Computed values

| Crystal | System | Functional | Remark | Segregation energy from the film's middle (negative if favorable) [eV per Dy] |
|---|---|---|---|---|
| a free-standing (001) film of 6 cation layers cut from polar orthorhombic (Pca21) HfO2 | polar axis c, 1×2 cell, with 2 × (OH⁻ added on the positive face and H⁺ added on the negative face), doped with 2 Dy for Hf and 1 O vacancy per 52 Å² cell, dopants in the outermost cation layer at the polarization's negative face | r²SCAN+rVV10 | this method missed its lab check; the doped film is only metastable with the dopants in the middle | -0.401 |